Computed values

- Ge (Fd-3m) with Ga on 3.12% of the Ge sites (1.4×10²¹ cm⁻³), periodic array of neutral dopants, at the undoped r2SCAN lattice, no spin-orbit coupling, conduction band edge taken at L: r²SCAN (remark: the same calculation in HSE06 missed its lab check) optical gap widening in a charged cell of the undoped host with as many holes and a uniform negative background 0.935 eV, hole optical effective mass (undoped host, same hole concentration, jellium background) 0.318 m_0, unscreened Drude plasma frequency of the pure host with equivalent jellium-compensated hole doping 2.43 eV
- wurtzite AlN with substitutional Zn (4.17% of cations) and substitutional O (4.17% of anions), σ = 0, single SQS configuration, Al46Zn2N46O2: r2SCAN+rVV10 ε11^S (static, ⊥ c) 7.83, κ33 (static, fixed strain) 9.19
- (100) surface of Si0.5Ge0.5 whose dimers each carry OH on silicon and H on germanium, on alternate sides of the row, etch step (*Ge)(*GeH)(*Si)Si(OH) + H2O(g) → (*Ge)(*Si)Si(OH)2 + *GeH2 (H2O breaking the Si-Ge dimer bond), initial coordination shell of Si: O at 1.66 Å, Si at 2.36 Å, two Ge at 2.40 and 2.46 Å, rupture of the 2.46 Å bond, supercell area 1.22 nm²: HSE06-D3(BJ)//r2SCAN+rVV10 (remark: its k-points omit Γ, so the gap may be too wide; one random arrangement of the alloy) computed band gap of the thin slab before the reaction step, including surface states 1.89 eV, E_HOMO − E_vac of the slab before reaction -4.99 eV, lowest unoccupied level of the slab relative to the vacuum level before reaction -3.10 eV, computed transition-state bandgap of the thin slab with surface states 1.87 eV, computed band gap of the thin slab with adsorbed products, including surface states 1.95 eV
- wurtzite Al0.75Sc0.25N with Lu on 4.17% of the cation sites, stress-free, one quasi-random Al34Sc12Lu2N48 cell: r2SCAN+rVV10 (remark: not checked against measurements) a-axis lattice parameter 3.245 Å, c-axis lattice constant 5.017 Å
- clean W(110), MoCl5 adsorbed on a full inhibitor layer of 1-hexyne (bound by BuCCH → C6H9* + ½ H2; 5.4 per nm²), 1.48 nm² supercell: optB88-vdW//r2SCAN+rVV10 (remark: not checked against measurements; the adsorbed precursor is ionized, so this holds only at about one per cell) molecular ΔE_ads (negative for binding) -1.21 eV
- amorphous In-Zn oxide (In:Zn = 1:2), O atom (bonded to 2 In and 2 Zn; 2.43 Å from the defect) at an O vacancy (charge +2; the missing O was bonded to 3 In and 2 Zn; nearest metals Zn at 2.2 Å, In at 2.4 Å, In at 2.4 Å, Zn at 2.4 Å and In at 2.6 Å): r²SCAN (remark: not checked against measurements; a learned potential made the glass; without the cell's charged background, about 0.2 eV higher per unit of positive charge; with the core hole its sign may differ) initial-state oxygen 1s core-electron binding energy minus its mean value in the film without defects -0.10 eV, initial-state oxygen 1s core-electron binding energy minus that of the same atom without the defect 0.51 eV
- isolated Mg⁰–Cd⁰ atom pair, collision: head-on, energy: CM frame, electronic state: lowest found: scalar-relativistic MP2 (remark: not checked against measurements) classical turning point at 1000 eV 0.518 Å, classical turning point at 3000 eV 0.3471 Å
- AlH(CH3) on Al/Rh-terminated RhAl(110): rev-vdW-DF2 (remark: a bond is so stretched that an adsorbate may be little more than its pieces) shortest interfacial Al–Rh bond, adsorbate Al to surface Rh 2.41 Å, shortest aluminum-aluminum bond from adsorbate to surface 2.94 Å, shortest interfacial H–Rh bond, adsorbate H to surface Rh 1.64 Å, internal Al-C bond length of the adsorbate 1.95 Å, internal C-H bond length of the adsorbate 1.10 Å
- an adatom of Cl on free-standing monolayer 1T-HfSe2: r2SCAN+rVV10 (remark: a shallow level, mostly set by the cell's size; depends on the cell's size; one charge is never the lowest in HSE06 (negative U); such values missed their lab check) transition level ε(0/-) measured from the VBM 0.18 eV, transition level ε(0/-) measured down from the CBM 0.77 eV, vacuum-referenced (0/-1) charge transition level -5.71 eV
- TiSi2 [Fddd], F trapped at a vacancy of Si, F next to 2 Ti and 1 Si: PBEsol on rescaled r2SCAN geometries (remark: not checked against measurements) interstitial F–vacancy binding energy without zero-point correction (positive = attractive) 3.13 eV, Eb(F–vacancy) for interstitial F (positive = bound, incl. r²SCAN ZPE) 3.13 eV
- trisilylamine adsorbed on bare Pt(111), coverage 0.94 per nm², reacted: split into Si3NH3 (on Pt) and 6 × H (on Pt), 6 Si-H bonds opened: rev-vdW-DF2 (remark: the same calculation in r2SCAN+rVV10 missed its lab check) reactive adsorption energy from the gas (negative if exothermic) -6.61 eV
- amorphous InGaZnO4, Ga atom (bonded to 4 O; 3.61 Å from the defect) at an O vacancy (charge 0; the missing O was bonded to 1 In, 1 Ga and 1 Zn; nearest metals In at 1.6 Å, Ga at 1.7 Å, Zn at 2.2 Å, Zn at 3.0 Å and Ga at 3.6 Å): r²SCAN (remark: such values missed their lab check; a learned potential made the glass) ⁷¹Ga NMR quadrupolar coupling parameter C_Q -13.6 MHz, EFG tensor asymmetry 0.69
- H2S adsorbed on Ir(111), with a quarter layer of O in fcc hollows (2×2), coverage 0.98 per nm², intact: r2SCAN+rVV10 deformation energy of the surface 0.10 eV, adsorbate distortion energy 0.01 eV, adsorbate-surface interaction energy relative to the deformed fragments -1.62 eV, E_ads,nl (nonlocal dispersion part of the adsorption energy) -0.27 eV, ZPE change on adsorption 0.10 eV, top harmonic vibrational wavenumber of the adsorbate 2564 1/cm
- adsorbed (CH3)2NNH2 on Rh(111): optB88-vdW//rev-vdW-DF2 (remark: the same calculation in rev-vdW-DF2 missed its lab check on binding energies) harmonic Gibbs free energy of adsorption at 10 Pa and 200 °C -0.34 eV, harmonic Gibbs free energy of adsorption at 10 Pa and 300 °C -0.07 eV, harmonic Gibbs free energy of adsorption at 10 Pa and 400 °C 0.20 eV
- beta-Ga2O3 [C2/m, monoclinic], substitutional Co on the Ga site, charge -1, spin 3/2, on the Ga site with 6 O at a mean 2.00 Å, about Cs symmetry, nucleus: Ga with 6 O at 1.89 to 2.12 Å, 3.02 Å from the atom with the most spin, mean of 2 alike: DD-PBE0 on HSE06 geometries e²qQ/h for ⁶⁹Ga -7.77 MHz, N↑ − N↓ in the atom's Voronoi cell 0.000 electrons
- a Si vacancy near the interface of HfO2 on Si(001), 0.3 Å into the Si from interface 1, the upper (001) face of Si against HfO2, at a site bonded to 2 O + 2 Si, Fermi level at the VBM of Si, against Si: HSE06 (remark: one site in one model; not converged with the cell's size; not checked against measurements) E_f (q = -3) 6.57 eV